Computed values

r2SCAN+rVV10 gives the reaction HfCpCl3 → Hf(C5H5)Cl2* + Cl* (HfCpCl3 = trichloro(cyclopentadienyl)hafnium) at a full inhibitor layer of acetic acid (bound by AcOH → C2H3O2* + ½ H2; 6.7 per nm²) on clean Cu(111) (simulation cell cross-section 1.48 nm²) (remark: not checked against measurements; the inhibitors move aside, over an unknown barrier) a reaction energy (from the separated reactants to the adsorbed products) of -0.94 eV.
optB88-vdW//r2SCAN+rVV10 predicts that the reaction MoCl5 → MoCl4* + Cl* on aminated monoclinic HfO2(001), with 3.8 bridging NH2 and 3.8 bridging OH per nm² (1.06 nm² cell) (remark: not checked against measurements; the slab has a lower form) has a reaction energy (from the separated reactants to the adsorbed products) of -1.73 eV.
ωB97M-V//r2SCAN+rVV10 predicts that the reaction [C2H5S2]* + Ru(tmm)(CO)3 → [C2H5S2]Ru(tmm)(CO)2* + CO (Ru(tmm)(CO)3 = tricarbonyl(trimethylenemethane)ruthenium) at a full inhibitor layer of 1,2-ethanedithiol (bound by ethanedithiol + NH2* → C2H5S2* + NH3; 3.4 per nm²), less one molecule per cell, on amorphous Si3N4 with surface densities of 4.3 NH2 and 4.3 NH per nm² (simulation cell cross-section 1.16 nm²) (remark: not checked against measurements; an unconfirmed saddle; its edge-sharing tetrahedra may be unusually reactive; one patch of a glass that a learned potential made; the reference layer relaxed to a lower form; the slab has a lower form) has a transition-state energy (relative to the separated reactants) of 1.05 eV.
transition-state theory on rev-vdW-DF2//r2SCAN+rVV10 gives tricarbonyl(trimethylenemethane)ruthenium adsorbed on a full inhibitor layer of FC6H4NH2 (bound by FC6H4NH2 → C6H5NF* + ½ H2; 2.5 per nm²) on clean Ru(0001) (simulation cell cross-section 1.57 nm²) (remark: not checked against measurements; with estimated vibrations) a log10 of the rate constant of molecular desorption in s⁻¹ (150 °C) of 12.2.
transition-state theory on rev-vdW-DF2//r2SCAN+rVV10 predicts that the reaction N-H* + MoO2Cl2 → N-MoOCl2(OH)* at a full inhibitor layer of butanethiol (bound by BuSH + NH2* → C4H9S* + NH3; 3.4 per nm²), less one molecule per cell, on Si(100)-(2×1) with one Si–NH2 and one Si–H per dimer and all Si–NH2 sites along the same edge of the row (lateral cell area 1.18 nm², under 10 Pa of gas) (remark: not checked against measurements; with estimated vibrations) has a log10 of the rate constant of the reaction from the adsorbed state in s⁻¹ (400 °C) of -3.1.
RPBE//r2SCAN+rVV10 gives a full inhibitor layer of 1,2-ethanedithiol (bound by ethanedithiol → C2H5S2* + ½ H2) on clean W(110) (1.48 nm² supercell, coverage of 3.4 molecules/nm²) (remark: r2SCAN+rVV10 missed its lab check on layers' densities and losses; a denser layer of further products may form) a mean reaction energy per molecule of -1.64 eV.
transition-state theory on ωB97M-V//r2SCAN+rVV10 gives the reaction Cl* + Si3H8 → H* + SiH(SiH3)2Cl on 2×1 reconstruction of the Si0.5Ge0.5 (100) surface terminated with one chlorine per dimerized atom (lateral cell area 1.22 nm², under 10 Pa of gas) (remark: r2SCAN+rVV10 missed its lab check on sticking probabilities; one random arrangement of the alloy) a Arrhenius activation energy of the reaction from the adsorbed state (250 °C) of 1.34 eV, a log10 of the rate constant of the reaction from the adsorbed state in s⁻¹ (250 °C) of -2.1, a log10 of the reverse rate constant in s⁻¹ (250 °C) of -4.4 and a log10 of the reaction probability per collision (250 °C) of -15.6.
transition-state theory on r2SCAN+rVV10 gives Mo(CO)6 adsorbed on a full inhibitor layer of 3-hexyne (bound by hexyne → C6H9* + ½ H2; 2.8 per nm²), less one molecule per cell, on clean TiN(100) surface (simulation cell cross-section 1.78 nm²) (remark: not checked against measurements; with estimated vibrations) a Arrhenius activation energy of molecular desorption (250 °C) of 0.98 eV, a log10 of the prefactor of molecular desorption in s⁻¹ (250 °C) of 18.9, a log10 of the rate constant of molecular desorption in s⁻¹ (150 °C) of 7.2, a log10 of the rate constant of molecular desorption in s⁻¹ (250 °C) of 9.4 and a log10 of the rate constant of molecular desorption in s⁻¹ (350 °C) of 10.9.
transition-state theory on r2SCAN+rVV10 gives the reaction Ru(tmm)(CO)3 → C7H5O3Ru* + H* (by C-H scission, and then H2O leaves to the gas; Ru(tmm)(CO)3 = tricarbonyl(trimethylenemethane)ruthenium) at a full inhibitor layer of butylphosphonic acid (bound by BuPO3H2 → PC4H10O3* + H*; 2.8 per nm²) on wurtzite CoO(0001) with 5.7 bridging OH per nm² (a model of cobalt's native oxide) (1.40 nm² cell, gas at 10 Pa) (remark: not checked against measurements; from a constrained structure, not a true saddle; the highest top is that of the by-product's leaving; with estimated vibrations) a log10 of the net rate per site in s⁻¹, ignoring competing reactions (150 °C) of -32.7, a log10 of the net rate per site in s⁻¹, ignoring competing reactions (250 °C) of -26.6 and a log10 of the net rate per site in s⁻¹, ignoring competing reactions (350 °C) of -22.4.
optB88-vdW//r2SCAN+rVV10 gives (cyclopentadienyl)indium adsorbed on a full inhibitor layer of aniline (bound by aniline → C6H6N* + ½ H2; 2.6 per nm²) on clean Mo(110) (simulation cell cross-section 1.54 nm²) (remark: not checked against measurements) a molecular adsorption energy (negative if bound) of -0.63 eV.
r2SCAN+rVV10 gives tricarbonyl(1,3-cyclohexadiene)ruthenium adsorbed on amorphous WO3 with 4.1 OH per nm² (a model of tungsten's native oxide) (1.46 nm² cell) (remark: one patch of a glass that a learned potential made) a shortest distance from the molecule's O to the surface's H of 1.93 Å and a net Bader charge of the adsorbed molecule of 0.03 e.
transition-state theory on r2SCAN+rVV10 predicts that the reaction N-H* + RuCp2 → N-Ru(C5H5)* + CpH (RuCp2 = bis(cyclopentadienyl)ruthenium) on alpha-cristobalite SiO2(101) with 4.9 surface NH2 sites/nm² (lateral cell area 1.63 nm², under 10 Pa of gas) (remark: this method missed its lab check on sticking probabilities; a higher saddle may lie on the way; the slab has a lower form; the surface is metastable, as it has a lower form) has a log10 of the net rate per site in s⁻¹, ignoring competing reactions (150 °C) of -21.9, a log10 of the net rate per site in s⁻¹, ignoring competing reactions (250 °C) of -16.9, a log10 of the net rate per site in s⁻¹, ignoring competing reactions (350 °C) of -13.9 and a log10 of the net rate per site in s⁻¹, ignoring competing reactions (450 °C) of -11.9.
r2SCAN+rVV10 gives the reaction Ru(chd)(CO)2* + H2 → Ru(chd)(CO)(H2)* + CO on non-crystalline Al2O3 (OH coverage 7.2 nm⁻²) carrying the Ru(chd)(CO)2* fragment of Ru(chd)(CO)3 → Ru(chd)(CO)2* + CO (simulation cell cross-section 1.11 nm²) (remark: not checked against measurements; one patch of a glass that a learned potential made; the ligand could probably leave far faster unaided; the slab has a lower form) an activation barrier (from the adsorbed state) of 1.89 eV and a transition-state energy (relative to the separated reactants) of 1.78 eV.
transition-state theory on r2SCAN+rVV10 gives HfCl4 adsorbed on a full inhibitor layer of ethanol (bound by EtOH + OH* → C2H5O* + H2O; 3.4 per nm²), less one molecule per cell, on amorphous MoO3 with 4.1 OH/nm² (model of the native oxide on Mo) (lateral cell area 1.46 nm², under 10 Pa of gas) (remark: not checked against measurements; one patch of a glass that a learned potential made; with estimated vibrations) a log10 of the equilibrium fractional coverage by the intact molecule, ignoring reactions (250 °C) of 0.0.
transition-state theory on ωB97M-V//r2SCAN+rVV10 (no better than guessing on published processes) gives the initial uptake of Mo(CO)6 with no inhibitor on Si(100)-(2×1), with one NH2 and one H on each dimer, and every NH2 on the same side of the row versus amorphous SiO2 with 4.1 OH per nm² (gas-phase precursor at a pressure of 10 Pa) (remark: r2SCAN+rVV10 missed its lab check on sticking probabilities; first steps on ideal surfaces, not a film's selectivity; one patch of a glass that a learned potential made; the slab has a lower form; this approach missed its lab check on selectivity) a log10 of the uptake rate on nitrided Si over that on SiO2 (150 °C) of -7.7, a log10 of the uptake rate on nitrided Si over that on SiO2 (250 °C) of -6.2 and a log10 of the uptake rate on nitrided Si over that on SiO2 (350 °C) of -5.1.
transition-state theory on ωB97M-V//r2SCAN+rVV10 predicts that the reaction MoO2Br* + H2 → MoHO2* + HBr on AlN(0001) with its topmost Al atoms 75% NH2-capped and 25% NH3-capped, following MoO2Br2 chemisorption via N-H* + MoO2Br2 → N-MoO2Br* + HBr (lateral cell area 1.00 nm², under 10 Pa of gas) (remark: not checked against measurements; an unconfirmed saddle; the polar slab has an unscreened field; the precursor's own reaction is doubtful; with estimated vibrations) has a Arrhenius activation energy of the reaction from the adsorbed state (250 °C) of 1.69 eV, a log10 of the rate constant of the reaction from the adsorbed state in s⁻¹ (250 °C) of -4.7 and a log10 of the reaction probability per collision (250 °C) of -17.3.